formula  space group  theory  cell volume per atom [A^3/atom]
Pd₆Sr₂SiSb  No. 12  r2SCAN  21.6